DFT (r2SCAN) run on monoclinic Ca₃UO₆ [P2₁/c] finished: modulus of rigidity (G) = 53 GPa, modulus of elasticity = 137 GPa
hybrid DFT (HSE06) run on LuBiS2I2 [Pmmn] finished: calculated smallest direct gap = 2.36 eV